Computed values

Formula, Case, Theory, Remark, Result
CO adsorbed on Ru(10-15), 1.35 nm² cell, RPBE//rev-vdW-DF2, the surface itself rearranges, "average E_ads at 16.2 adsorbates/nm², negative for exothermic adsorption -0.72 eV"
overlayer of CH3 on Si-terminated HfSi(210) (b < c < a setting), 1.07 nm² cell, rev-vdW-DF2, not checked against measurements, "average E_ads at 0.9 adsorbates/nm², negative for exothermic adsorption -1.97 eV; average E_ads at 1.9 adsorbates/nm², negative for exothermic adsorption -1.91 eV; average E_ads at 3.7 adsorbates/nm², negative for exothermic adsorption -1.95 eV; average E_ads at 5.6 adsorbates/nm², negative for exothermic adsorption -1.95 eV; average E_ads at 7.5 adsorbates/nm², negative for exothermic adsorption -1.90 eV; average E_ads at 9.4 adsorbates/nm², negative for exothermic adsorption -1.75 eV"
adlayer of cod molecules on the (211) surface of iridium, "1.82 nm² cell, cod: 1,5-cyclooctadiene", RPBE//rev-vdW-DF2, not checked against measurements, "average E_ads at 0.5 adsorbates/nm², negative for exothermic adsorption -1.53 eV; average E_ads at 1.1 adsorbates/nm², negative for exothermic adsorption -1.44 eV; average E_ads at 1.6 adsorbates/nm², negative for exothermic adsorption -1.03 eV; average E_ads at 2.2 adsorbates/nm², negative for exothermic adsorption -0.75 eV; average E_ads at 2.7 adsorbates/nm², negative for exothermic adsorption -0.48 eV; average E_ads at 3.3 adsorbates/nm², negative for exothermic adsorption -0.26 eV"
NH3 adlayer on the Al/Ir-terminated IrAl(110) surface, 1.02 nm² cell, rev-vdW-DF2, not checked against measurements; lies above a mixture of thinner and denser layers in rev-vdW-DF2, "average E_ads at 6.8 adsorbates/nm², negative for exothermic adsorption -0.39 eV"
C6H5C2H5 adlayer on Mo(110), "1.12 nm² cell, PhEt: ethylbenzene", optB88-vdW//rev-vdW-DF2, not checked against measurements, "average E_ads at 0.9 adsorbates/nm², negative for exothermic adsorption -2.48 eV; average E_ads at 1.8 adsorbates/nm², negative for exothermic adsorption -2.40 eV; average E_ads at 2.7 adsorbates/nm², negative for exothermic adsorption -1.93 eV"
adlayer of chd on Ru/Si-terminated CsCl-type RuSi(110), "1.7 nm² cell, chd: 1,3-cyclohexadiene", optB88-vdW//rev-vdW-DF2, "not checked against measurements; at best metastable in rev-vdW-DF2; a forced packing, past saturation", "average E_ads at 4.1 adsorbates/nm², negative for exothermic adsorption -0.31 eV"
C6H6(ads) layer on hex-MoSi2(10-11) (Si-term.), 1.78 nm² cell, RPBE//rev-vdW-DF2, not checked against measurements, "average E_ads at 3.9 adsorbates/nm², negative for exothermic adsorption 0.32 eV"
an adlayer of NO on Ni/Si-terminated NiSi(010) (axes b < a < c), 1.16 nm² cell, rev-vdW-DF2, "not checked against measurements; the surface itself rearranges; at best metastable in rev-vdW-DF2; a forced packing, past saturation", "average E_ads at 14.7 adsorbates/nm², negative for exothermic adsorption -1.37 eV"
"CO-covered Ni-terminated δ-Ni2Si(100), indexed with b < a < c", 1.05 nm² cell, r2SCAN+rVV10//rev-vdW-DF2, "not checked against measurements; at best metastable in rev-vdW-DF2; a forced packing, past saturation", "average E_ads at 15.3 adsorbates/nm², negative for exothermic adsorption -0.74 eV"
an adlayer of CO on Al-terminated θ-CuAl2(001), 1.46 nm² cell, rev-vdW-DF2, not checked against measurements; the surface itself rearranges; lies above a mixture of thinner and denser layers in rev-vdW-DF2, "average E_ads at 2.7 adsorbates/nm², negative for exothermic adsorption -0.92 eV; average E_ads at 9.6 adsorbates/nm², negative for exothermic adsorption -0.80 eV; average E_ads at 16.4 adsorbates/nm², negative for exothermic adsorption -0.50 eV"
an adlayer of NO on Al/Rh-terminated RhAl(110), 1.01 nm² cell, r2SCAN+rVV10//rev-vdW-DF2, not checked against measurements; at best metastable in rev-vdW-DF2; lies above a mixture of thinner and denser layers in rev-vdW-DF2, "average E_ads at 12.9 adsorbates/nm², negative for exothermic adsorption -1.27 eV"
adlayer of cod molecules on the (111) surface of copper, "0.9 nm² cell, cod: 1,5-cyclooctadiene", RPBE//rev-vdW-DF2, not checked against measurements, "average E_ads at 1.1 adsorbates/nm², negative for exothermic adsorption 0.46 eV; average E_ads at 2.2 adsorbates/nm², negative for exothermic adsorption 0.53 eV"
NH3 adlayer on the Al-terminated RuAl (100) facet, 1.07 nm² cell, optB88-vdW//rev-vdW-DF2, not checked against measurements; the program warned about an electronic state, "average E_ads at 5.6 adsorbates/nm², negative for exothermic adsorption -0.77 eV; average E_ads at 7.4 adsorbates/nm², negative for exothermic adsorption -0.65 eV"
adsorbate layer of C6H6 on Si-terminated C54-type TiSi2(111), 1.82 nm² cell, optB88-vdW//rev-vdW-DF2, "not checked against measurements; a forced packing, past saturation", "average E_ads at 4.4 adsorbates/nm², negative for exothermic adsorption 1.08 eV"
an adlayer of tmeda on Al/Co-terminated CoAl(110), "0.91 nm² cell, tmeda: tetramethylethylenediamine", rev-vdW-DF2, not checked against measurements, "average E_ads at 1.1 adsorbates/nm², negative for exothermic adsorption -1.30 eV; average E_ads at 2.2 adsorbates/nm², negative for exothermic adsorption -0.96 eV"
an adlayer of NH3 on Sc/Si-terminated ScSi(010) (axes c < a < b), 1.16 nm² cell, rev-vdW-DF2, not checked against measurements; the program warned about an electronic state, "average E_ads at 5.2 adsorbates/nm², negative for exothermic adsorption -0.97 eV; average E_ads at 6.9 adsorbates/nm², negative for exothermic adsorption -0.94 eV; average E_ads at 7.7 adsorbates/nm², negative for exothermic adsorption -0.82 eV"